Relaxed structures from a DFT study of Y on Al's site next to interstitial H in Al2O3 (R-3c)

They can include metastable forms, forms that only their symmetry keeps from distorting, and reference structures, such as a clean host or a free molecule. Many lattices were held, and may come from another functional. Learned potentials proposed many of the starting structures, and made any amorphous part.

A supercell with the defect (75 Al, 1 H, 114 O and 1 Y atoms, net moment 1 μB), relaxed in HSE06:
191
Lattice="4.7596 10.9917 -4.3321 7.1393 -9.6178 -4.3321 -11.8989 -1.374 -4.3321" pbc="T T T"
Al -0.003 -0.02 -11.083
Al 0.008 -2.769 -10.606
Al -2.381 1.375 -10.594
Al 2.381 1.371 -10.595
O -0.927 -4.133 -9.757
O -3.112 -2.874 -9.758
O 1.659 -2.86 -9.755
O -0.708 -1.288 -9.795
O 4.037 -1.262 -9.751
O 1.467 -0.009 -9.75
O 4.029 1.259 -9.755
O 1.66 2.858 -9.751
O -0.913 4.149 -9.793
O -3.107 5.401 -9.752
O -3.121 -5.387 -9.745
O -3.287 0.017 -9.685
O 6.216 0.002 -9.741
O -0.754 1.266 -9.685
O -3.104 2.85 -9.703
Al -4.774 -5.499 -8.91
Al -0.013 -5.497 -8.898
Al -2.345 -1.439 -8.916
Al 2.405 -1.395 -8.908
Al 7.138 -1.371 -8.906
Al 4.766 2.738 -8.912
Al -4.828 2.765 -8.933
Al 0.031 2.803 -8.91
Al -2.375 6.902 -8.907
Al -4.838 -0.034 -8.463
Al 0.076 -0.049 -8.456
Al -2.381 4.212 -8.456
Al -4.76 -8.245 -8.422
Al -2.389 -4.167 -8.422
Al 2.379 -4.126 -8.42
Al 4.759 -0.003 -8.43
Al 9.518 -0.001 -8.423
Al 2.418 4.133 -8.422
Al -4.76 8.248 -8.429
O -4.335 1.534 -7.66
O -3.849 -9.621 -7.566
O -6.411 -8.36 -7.571
O -1.657 -8.364 -7.579
O -4.028 -6.76 -7.587
O 0.727 -6.76 -7.571
O -6.221 -5.491 -7.597
O -1.456 -5.521 -7.581
O 3.296 -5.482 -7.559
O -4.042 -4.242 -7.586
O 0.732 -4.246 -7.578
O 5.488 -4.231 -7.578
O -1.652 -2.747 -7.561
O -6.415 -2.633 -7.586
O 3.126 -2.645 -7.588
O 7.861 -2.628 -7.58
O -3.814 -1.405 -7.6
O 0.963 -1.411 -7.591
O 5.681 -1.37 -7.581
O 10.44 -1.377 -7.589
O -1.492 -0.401 -7.618
O -6.484 -0.117 -7.608
O 3.11 -0.116 -7.588
O 7.87 -0.1 -7.567
O 0.711 1.484 -7.573
O 5.481 1.48 -7.599
O 10.243 1.487 -7.568
O 3.305 2.737 -7.587
O -6.305 2.815 -7.564
O 8.064 2.75 -7.572
O -1.301 3.021 -7.619
O -4.028 4.016 -7.579
O 0.819 4.049 -7.562
O 5.482 4.013 -7.591
O -6.408 5.621 -7.588
O 3.125 5.621 -7.582
O -1.641 5.658 -7.589
O -3.836 6.878 -7.587
O 0.93 6.872 -7.575
O -6.405 8.132 -7.597
O -1.654 8.145 -7.579
O -4.034 9.73 -7.582
Y -2.376 1.365 -7.022
Al -7.125 -6.863 -6.751
Al 7.12 1.387 -6.755
Al -2.382 -6.877 -6.738
Al 2.384 -6.875 -6.742
Al -4.769 -2.759 -6.735
Al 0.011 -2.771 -6.741
Al 4.764 -2.752 -6.741
Al 9.512 -2.743 -6.74
Al -7.166 1.394 -6.738
Al 2.376 1.363 -6.739
Al -4.753 5.509 -6.74
Al 0.012 5.505 -6.74
Al 4.763 5.5 -6.742
Al -2.379 9.624 -6.742
H -4.72 -0.02 -6.464
Al 2.383 -9.621 -6.253
Al -4.748 -5.485 -6.272
Al 0.006 -5.506 -6.253
Al 4.755 -5.497 -6.255
Al -7.158 -1.372 -6.263
Al 2.38 -1.385 -6.262
Al 7.135 -1.375 -6.263
Al -9.536 2.749 -6.254
Al 4.732 2.751 -6.275
Al -2.371 6.875 -6.26
Al 2.38 6.879 -6.253
Al 7.14 6.878 -6.267
Al -2.348 -1.464 -6.229
Al -4.83 2.788 -6.24
Al 0.054 2.798 -6.227
O 6.376 2.634 -5.47
O 4.031 -9.729 -5.405
O 1.655 -8.136 -5.412
O 6.409 -8.131 -5.404
O -0.917 -6.878 -5.413
O 3.837 -6.872 -5.407
O -3.097 -5.609 -5.423
O 1.655 -5.613 -5.408
O 6.404 -5.611 -5.411
O -5.489 -4.014 -5.421
O -0.718 -4.026 -5.402
O 4.033 -4.011 -5.411
O -3.311 -2.779 -5.406
O 1.469 -2.76 -5.418
O -8.07 -2.743 -5.42
O 6.214 -2.744 -5.419
O -10.251 -1.486 -5.409
O -5.519 -1.523 -5.389
O -0.702 -1.513 -5.4
O 4.026 -1.492 -5.42
O -7.879 0.112 -5.417
O 1.652 0.106 -5.419
O 6.395 0.11 -5.42
O -10.449 1.373 -5.406
O -5.723 1.412 -5.382
O 3.826 1.369 -5.426
O -7.895 2.64 -5.403
O 1.676 2.644 -5.407
O -3.187 2.669 -5.352
O 4.021 4.244 -5.425
O -5.509 4.261 -5.408
O -0.721 4.258 -5.401
O -3.299 5.501 -5.418
O 1.461 5.51 -5.404
O 6.206 5.513 -5.426
O -0.726 6.769 -5.415
O 4.029 6.769 -5.414
O 1.652 8.361 -5.407
O 6.411 8.357 -5.422
O 3.837 9.624 -5.409
O -3.047 0.006 -5.309
O -0.845 1.426 -5.344
Al 4.759 -8.243 -4.574
Al -2.371 -4.134 -4.565
Al 2.384 -4.126 -4.576
Al -9.523 0 -4.574
Al -4.755 -0.01 -4.556
Al 0.011 0.003 -4.558
Al 4.724 -0.01 -4.58
Al -2.39 4.126 -4.562
Al 2.382 4.134 -4.566
Al 4.762 8.256 -4.579
Al 2.377 -6.868 -4.093
Al -4.758 -2.755 -4.078
Al 0.006 -2.752 -4.09
Al 4.756 -2.748 -4.096
Al -7.147 1.376 -4.085
Al -2.37 1.373 -4.104
Al 2.377 1.379 -4.086
Al -0.003 5.502 -4.089
Al 4.723 5.528 -4.091
O 3.283 -0.011 -3.255
O 3.082 5.395 -3.252
O 3.114 -5.39 -3.239
O 0.93 -4.121 -3.249
O -1.649 -2.856 -3.245
O 3.11 -2.861 -3.25
O -4.043 -1.278 -3.221
O 0.731 -1.267 -3.246
O -6.22 0.002 -3.248
O -1.441 0.006 -3.228
O -4.029 1.251 -3.241
O 0.747 1.26 -3.223
O -1.659 2.865 -3.239
O 3.094 2.868 -3.246
O 0.914 4.123 -3.244
Al -2.377 -1.368 -2.407
Al 2.371 -1.377 -2.409
Al -0.006 2.746 -2.406
Al 0 0.005 -1.92
